Computed values

According to DFT (PBEsol), the (001) surface of FeB-type TiSi in Pnma (5.0 Å film) has an average distance from each atom to its closest neighbor of 2.455 Å, a film thickness (nucleus to nucleus) of 4.315 Å and a separation of the closest pair of atoms of 2.373 Å.

At the rev-vdW-DF2 level, an atomically thin sheet of lead diiodide in Cmce, #64 (3 layers) shows an average distance from each atom to its closest neighbor of 3.245 Å, a geometric thickness (center to center of the outermost atoms) of 18.30 Å and an average spacing between adjacent layers of 7.245 Å.

At the DFT (PBE) level, the (100) surface of ordered Mg0.8Zn0.2S in C2/m, #12 (21.2 Å film) shows an average distance from each atom to its closest neighbor of 2.487 Å, a film thickness (nucleus to nucleus) of 20.67 Å and a separation of the closest pair of atoms of 2.268 Å.

At the DFT (PBEsol) level, the (110) surface of CsCl-type TiZn (8.8 Å film) shows an average distance from each atom to its closest neighbor of 2.690 Å, a film thickness (nucleus to nucleus) of 7.034 Å and a separation of the closest pair of atoms of 2.675 Å.

According to DFT (PBE), the (10-10) surface of 2H-aluminium nitride (13.5 Å film) has an average distance from each atom to its closest neighbor of 1.861 Å, a film thickness (nucleus to nucleus) of 11.66 Å and a separation of the closest pair of atoms of 1.775 Å.

According to DFT (PBEsol), a thin (10-10)-oriented layer of tantalum(III) nitride (about 8 Å thick, with W for the outermost Ta) has an average distance from each atom to its closest neighbor of 2.060 Å, a geometric thickness (center to center of the outermost atoms) of 5.506 Å and a nearest-neighbor distance between a substituted site and the rest of the film of 2.035 Å.

At the DFT (PBE) level, the (110) surface of Sc2BC2 in I4/mmm, #139 (9.4 Å film) shows an average distance from each atom to its closest neighbor of 1.775 Å, a film thickness (nucleus to nucleus) of 7.177 Å and a separation of the closest pair of atoms of 1.479 Å.

According to DFT (PBEsol), the (110) surface of HfTaC2 in P4/mmm, #123 (9.0 Å film) has an average distance from each atom to its closest neighbor of 2.184 Å, a film thickness (nucleus to nucleus) of 6.844 Å and a separation of the closest pair of atoms of 2.061 Å.

According to DFT (PBE), the (010) surface of gallium sesquitelluride in Cc, #9 (19.3 Å film) has an average distance from each atom to its closest neighbor of 2.622 Å, a film thickness (nucleus to nucleus) of 17.66 Å and a separation of the closest pair of atoms of 2.556 Å.

According to DFT (PBEsol), the (001) surface of delta-titanium(III) nitride (12.6 Å film) has an average distance from each atom to its closest neighbor of 2.056 Å, a film thickness (nucleus to nucleus) of 10.63 Å and a separation of the closest pair of atoms of 1.968 Å.

According to DFT (PBE), the (110) surface of alpha-stannous sulfide (5.7 Å film) has an average distance from each atom to its closest neighbor of 2.518 Å, a film thickness (nucleus to nucleus) of 4.475 Å and a separation of the closest pair of atoms of 2.402 Å.

At the DFT (PBE) level, the (11-20) surface of CdMgSSe in R3m, #160 (4.2 Å film) shows an average distance from each atom to its closest neighbor of 2.445 Å, a film thickness (nucleus to nucleus) of 2.575 Å and a separation of the closest pair of atoms of 2.396 Å.

According to DFT (PBEsol), the (001) surface of TiAu2 in I4/mmm (16.9 Å film) has an average distance from each atom to its closest neighbor of 2.777 Å, a film thickness (nucleus to nucleus) of 15.46 Å and a separation of the closest pair of atoms of 2.759 Å.

At the DFT (PBE) level, the (11-20) surface of ordered Cs0.5Rb0.5F in R-3m, #166 (6.3 Å film) shows an average distance from each atom to its closest neighbor of 2.861 Å, a film thickness (nucleus to nucleus) of 4.233 Å and a separation of the closest pair of atoms of 2.820 Å.

According to DFT (PBE), the (0001) surface of gadolinium trichloride in P63/m, #176 (4.1 Å film) has an average distance from each atom to its closest neighbor of 2.738 Å, a film thickness (nucleus to nucleus) of 2.995 Å and a separation of the closest pair of atoms of 2.738 Å.

According to DFT (PBEsol), the (10-11) surface of corundum-type dititanium trioxide (8.3 Å film) has an average distance from each atom to its closest neighbor of 1.904 Å, a film thickness (nucleus to nucleus) of 7.730 Å and a separation of the closest pair of atoms of 1.824 Å.

At the DFT (PBE) level, the (100) surface of TaMo in Cmmm, #65 (9.7 Å film) shows an average distance from each atom to its closest neighbor of 2.698 Å, a film thickness (nucleus to nucleus) of 7.941 Å and a separation of the closest pair of atoms of 2.641 Å.

According to DFT (PBEsol), the (11-20) surface of wurtzite MgTe in P63mc (16.0 Å film) has an average distance from each atom to its closest neighbor of 2.758 Å, a film thickness (nucleus to nucleus) of 14.06 Å and a separation of the closest pair of atoms of 2.713 Å.

According to DFT (PBE), an atomically thin sheet of Bi3SbTe6 has an average distance from each atom to its closest neighbor of 2.991 Å, a geometric thickness (center to center of the outermost atoms) of 6.556 Å, a lattice constant a of 4.384 Å, a unit cell dimension b of 10.98 Å, an average distance from Sb to its 3 nearest neighbors of 3.015 Å and an average distance from Bi to its 3 nearest neighbors of 3.025 Å.

According to DFT (PBEsol), a thin (110)-oriented layer of LaAu (about 10 Å thick, with Y for the outermost La) has an average distance from each atom to its closest neighbor of 2.969 Å, a geometric thickness (center to center of the outermost atoms) of 7.688 Å and a nearest-neighbor distance between a substituted site and the rest of the film of 2.900 Å.

At the DFT (PBEsol) level, the (010) surface of barium diazenide in C2/c, #15 (8.7 Å film) shows an average distance from each atom to its closest neighbor of 1.687 Å, a film thickness (nucleus to nucleus) of 7.317 Å and a separation of the closest pair of atoms of 1.192 Å.

At the PBE+D3(BJ) level, an atomically thin sheet of vanadium(IV) selenide in P-3m1, #164 (1 layer) (remark: not the ground state) shows an average distance from each atom to its closest neighbor of 2.476 Å, a geometric thickness (center to center of the outermost atoms) of 3.177 Å and a lattice constant a of 3.289 Å.

According to DFT (PBEsol), the (010) surface of Al2GeSiO7 in Cm, #8 (3.9 Å film) has an average distance from each atom to its closest neighbor of 1.756 Å, a film thickness (nucleus to nucleus) of 2.922 Å and a separation of the closest pair of atoms of 1.683 Å.

At the DFT (PBEsol) level, the (101) surface of iron hemiboride in I4/mcm, #140 (8.0 Å film) shows an average distance from each atom to its closest neighbor of 2.063 Å, a film thickness (nucleus to nucleus) of 6.788 Å and a separation of the closest pair of atoms of 1.985 Å.

At the DFT (PBEsol) level, a thin (0001)-oriented layer of elemental antimony (about 7 Å thick, with As for the outermost Sb) shows an average distance from each atom to its closest neighbor of 2.802 Å, a geometric thickness (center to center of the outermost atoms) of 4.802 Å and a nearest-neighbor distance between a substituted site and the rest of the film of 2.802 Å.

According to DFT (PBE), the (100) surface of Mn2AlAs in P21, #4 (4.7 Å film) has an average distance from each atom to its closest neighbor of 2.477 Å, a film thickness (nucleus to nucleus) of 3.955 Å and a separation of the closest pair of atoms of 2.437 Å.

At the DFT (PBEsol) level, the (100) surface of WGeSi in P4/nmm, #129 (9.8 Å film) shows an average distance from each atom to its closest neighbor of 2.578 Å, a film thickness (nucleus to nucleus) of 8.452 Å and a separation of the closest pair of atoms of 2.495 Å.

According to DFT (PBE), the (100) surface of germanium(IV) selenide in Fdd2, #43 (6.9 Å film) has an average distance from each atom to its closest neighbor of 2.353 Å, a film thickness (nucleus to nucleus) of 6.168 Å and a separation of the closest pair of atoms of 2.289 Å.

At the DFT (PBEsol) level, a thin (10-10)-oriented layer of niobium hemicarbide (about 8 Å thick, with Mo for the outermost Nb) shows an average distance from each atom to its closest neighbor of 2.118 Å, a geometric thickness (center to center of the outermost atoms) of 6.347 Å and a nearest-neighbor distance between a substituted site and the rest of the film of 2.032 Å.

At the r2SCAN meta-GGA level, the (110) surface of Ru2PtNi in Pmmm (6.5 Å film) shows an average distance from each atom to its closest neighbor of 2.516 Å, a film thickness (nucleus to nucleus) of 4.344 Å and a separation of the closest pair of atoms of 2.429 Å.

According to DFT (PBEsol), the (110) surface of beta-Sn in I41/amd (10.3 Å film) has an average distance from each atom to its closest neighbor of 2.966 Å, a film thickness (nucleus to nucleus) of 8.079 Å and a separation of the closest pair of atoms of 2.949 Å.

At the DFT (PBEsol) level, an atomically thin sheet of Sn3Se5S shows an average distance from each atom to its closest neighbor of 2.653 Å, a geometric thickness (center to center of the outermost atoms) of 3.191 Å, a lattice constant a of 6.542 Å, an average distance from Se to its 3 nearest neighbors of 2.706 Å and an average distance from S to its 3 nearest neighbors of 2.592 Å.